[PBEsol] orthorhombic LaAgZn2 (Pnma, no. 62): lowest ω_opt(Γ) (< 0 if imaginary) = 52.12 cm^-1